Calculations on ScY3O6 (R3) with PBEsol yield a computed band gap of 4.53 eV.